Co6Fe3Al2In (Immm) by DFT-HSE06 -> magnetization M 1.39 μ_B/atom
TiRuFeAl (#216) by AM05+SOC -> magnetization M 0.20 μ_B/atom
VFe3 (#139), same cell size and shape as VPt3 by DFT-r2SCAN (remark: doubtful) -> magnetization M 1.49 μ_B/atom
Ni4Cu5 (#139) by DFT-PBEsol -> magnetization M 0.05 μ_B/atom
Fe2Co9Pd (#156), uniaxial [0001] strain of -1% by DFT-PBEsol -> magnetization M 1.62 μ_B/atom
Nd2Co2Al (#71), at 20 GPa by SOGGA -> magnetization M 1.10 μ_B/atom
Fe3Co4Mn3 (#156) by DFT-PBEsol -> magnetization M 0.08 μ_B/atom
LaCoBi2 (#129) by WC -> magnetization M 0.26 μ_B/atom